formula	system	theory	remark	result
initially clean TiN(100) after adsorption of 8.4 S atoms per nm²	0.71 nm² surface cell	r²SCAN+rVV10	a rebuilt layer, which a real surface needn't reach; the slab may be too thin	mean Bader charge (added S bonded to 3 Ti) -0.91 e; mean S-Ti bond length (added S bonded to 3 Ti) 2.433 Å
initially clean InP(110) after adsorption of 1.4 Br atoms per nm²	1.47 nm² surface cell	r²SCAN+rVV10	-	mean Bader charge (added Br bonded to 1 P) -0.37 e; mean Br-P bond length (added Br bonded to 1 P) 2.249 Å
initially bare rutile SnO2(110), after replacing 1.6 O per nm² by S	1.29 nm² surface cell	r²SCAN+rVV10	sensitive to the slab's thickness	mean Bader charge (added S bonded to 2 Sn) -0.86 e; mean S-Sn bond length (added S bonded to 2 Sn) 2.403 Å
clean Ag(111) surface after uptake of 27.8 F atoms/nm²	0.86 nm² surface cell	r²SCAN+rVV10	a rebuilt layer, which a real surface needn't reach	mean Bader charge (added F bonded to 5 Ag, with at least one of those over 0.6 Å above it) -0.72 e; mean F-Ag bond length (added F bonded to 5 Ag, with at least one of those over 0.6 Å above it) 2.408 Å
clean Ir(111) surface after uptake of 7.9 O atoms/nm²	0.76 nm² surface cell	r²SCAN+rVV10	-	mean Bader charge (added O bonded to 3 Ir, in an fcc hollow) -0.79 e; mean O-Ir bond length (added O bonded to 3 Ir, in an fcc hollow) 2.023 Å
rearranged OH-terminated amorphous SiO2 after adsorption of 0.7 HCl/nm²	1.45 nm² surface cell	r²SCAN+rVV10	a rebuilt layer, which a real surface needn't reach; one patch of a glass that a learned potential made	mean Bader charge (added H bonded to 1 O) 0.64 e; mean H-O bond length (added H bonded to 1 O) 0.973 Å
Cl-saturated Ge(111) (one Cl bonded to each top Ge atom) after 1.6 Cl per nm² has been adsorbed	1.25 nm² surface cell	r²SCAN+rVV10	a rebuilt layer, which a real surface needn't reach	mean Bader charge (added Cl bonded to 1 Ge) -0.58 e; mean Cl-Ge bond length (added Cl bonded to 1 Ge) 2.166 Å
Si(100) slab with I surface coverage of 5.1 atoms per square nanometre, built from the bare p(2×2) surface with buckled dimers	1.18 nm² surface cell	r²SCAN+rVV10	-	mean Bader charge (added I bonded to 1 Si) -0.53 e; mean I-Si bond length (added I bonded to 1 Si) 2.453 Å
initially bare 4H-SiC(11-20), after adsorbing 11.2 Cl per nm²	1.07 nm² cell	r²SCAN+rVV10	a rebuilt layer, which a real surface needn't reach	mean Bader charge (added Cl bonded to 1 Si) -0.77 e; mean Cl-Si bond length (added Cl bonded to 1 Si) 2.044 Å
clean Ru(10-10) surface after uptake of 17.4 Br atoms/nm²	0.92 nm² surface cell	r²SCAN+rVV10	a lower structure may exist; a rebuilt layer, which a real surface needn't reach; its electronic state is in doubt; r2SCAN+rVV10's magnetism here may be an artefact	mean Bader charge (added Br bonded to 1 Ru) -0.32 e; mean Br-Ru bond length (added Br bonded to 1 Ru) 2.412 Å
surface formed by adsorbing HBr on bare GaAs(110) at an areal density of 6.7 nm⁻²	1.35 nm² surface cell	r²SCAN+rVV10	a rebuilt layer, which a real surface needn't reach	mean Bader charge (added Br bonded to 1 Ga) -0.53 e; mean Br-Ga bond length (added Br bonded to 1 Ga) 2.316 Å
bare anatase TiO2(001) after chlorine-for-oxygen substitution (7.0 O nm⁻² replaced, Cl:O exchange ratio 2:1)	1.28 nm² surface cell	r²SCAN+rVV10	a rebuilt layer, which a real surface needn't reach; the starting surface has a lower form	mean Bader charge (added Cl bonded to 1 Ti) -0.53 e; mean Cl-Ti bond length (added Cl bonded to 1 Ti) 2.191 Å
a rearranged form of bare monoclinic ZrO2(001), after adsorbing 11.2 HF per nm²	1.07 nm² cell	r²SCAN+rVV10	a rebuilt layer, which a real surface needn't reach	mean Bader charge (added H bonded to 1 O) 0.63 e; mean H-O bond length (added H bonded to 1 O) 0.970 Å
clean Nb(110) surface after uptake of 26.1 H atoms/nm²	0.92 nm² surface cell	r²SCAN+rVV10	-	mean Bader charge (added H bonded to 3 Nb) -0.58 e; mean H-Nb bond length (added H bonded to 3 Nb) 2.028 Å
reconstructed clean β-Si3N4(0001) surface after adsorption of 2.7 HF molecules per nm²	1.50 nm² surface cell	r²SCAN+rVV10	a rebuilt layer, which a real surface needn't reach	mean Bader charge (added H bonded to 1 N) 0.42 e; mean H-N bond length (added H bonded to 1 N) 1.011 Å
initially bare cubic TaN(100), after adsorbing 2.6 H per nm²	0.77 nm² cell	r²SCAN+rVV10	r2SCAN+rVV10's magnetism here may be an artefact; the starting surface has a lower form	mean Bader charge (added H bonded to 1 Ta) -0.49 e; mean H-Ta bond length (added H bonded to 1 Ta) 1.792 Å